Simulation summary

| Crystal | Symmetry | System | Functional | Remark | Result |
|---|---|---|---|---|---|
| SbAlTe3 | P-1 | (100) surface, 8.1 Å film | N12-SX | - | theoretical smallest valence-to-conduction band gap at the same k-point 1.828 eV |
| cubic UGa₃ | Pm-3m, #221 | Vac_U[0], cell size N_atoms = 32 | HSE06 hybrid DFT | - | density of electronic states g(E) within roughly 0.4 eV on either side of the Fermi level 0.324 states/eV per atom; DOS spin polarization near EF -1.23 %; total spin moment ms of the cell 2.262 Bohr magnetons; largest single-site spin moment (m_max) 2.321 Bohr magnetons |
| monoclinic ScIrGa₂ | P2₁/m, #11 | - | optPBE-vdW | - | density of electronic states g(E) within roughly 0.4 eV on either side of the Fermi level 0.575 states/eV per atom |
| tetragonal Hf₃Mn₂Ir | P4/mmm, #123 | Co_Mn, substitution level 1/8 | r2SCAN meta-GGA | - | energy of substitution -0.83 eV |
| trigonal Y₉In₃N₂ | P-3m1, #164 | P_N, substitution level 1/4 | GGA-PBEsol | - | density of electronic states g(E) within roughly 0.4 eV on either side of the Fermi level 0.678 states/eV per atom |
| cubic Sr₆HfO₈ | Fm-3m, #225 | - | r2SCAN meta-GGA | - | effective mass of electrons 0.51 m_e |
| tetragonal Ag₃Cu | P4/nmm, #129 | (001) surface, 15.3 Å thick layer | r2SCAN meta-GGA | - | density of electronic states g(E) within roughly 0.2 eV on either side of the Fermi level 0.278 states/eV per atom |
| Pd2AgSn4 | R-3m | - | MACE-MPA-0 (machine-learned potential) | without LO-TO splitting | highest Γ-point phonon frequency 160 cm^-1 |